[r2SCAN] BiPtTe (P213): shear modulus = 38 GPa, Young's modulus = 100 GPa
[r2SCAN] Au2TiAl (Fm-3m): shear modulus = 26 GPa, Young's modulus = 73 GPa
[PBEsol] Tm3Sb (P42/n): shear modulus = 32 GPa, Young's modulus = 82 GPa
[r²SCAN+U] Li2VF4 (Imma): shear modulus = 27 GPa, Young's modulus = 70 GPa
[r²SCAN+rVV10] ScPdGe (P-62m): shear modulus = 63 GPa, Young's modulus = 164 GPa
[r2SCAN] Ni4GaGe3 (Pmc21): shear modulus = 70 GPa, Young's modulus = 181 GPa
[r²SCAN+U] iron orthovanadate (Cmcm): shear modulus = 57 GPa, Young's modulus = 143 GPa
[r2SCAN] Ni6ZnSb (Fm-3m): shear modulus = 85 GPa, Young's modulus = 222 GPa
[r2SCAN] Cd4TeS3 (R3m): shear modulus = 16 GPa, Young's modulus = 44 GPa
[r2SCAN] HfIr2 (Cmmm): shear modulus = 130 GPa, Young's modulus = 336 GPa
[r2SCAN] Ta3Sb (Pm-3n): shear modulus = 92 GPa, Young's modulus = 238 GPa
[r²SCAN+rVV10] Si2Te (Cmcm): shear modulus = 22 GPa, Young's modulus = 55 GPa
[r²SCAN+D4] As8S3 (R-3m): shear modulus = 15 GPa, Young's modulus = 38 GPa
[r²SCAN+rVV10] GeAsS (P-1): shear modulus = 14 GPa, Young's modulus = 36 GPa
[r2SCAN] MgZn2-type HfAl2: shear modulus = 101 GPa, Young's modulus = 240 GPa
[r2SCAN] ScCuCd2 (I4/mmm): shear modulus = 24 GPa, Young's modulus = 64 GPa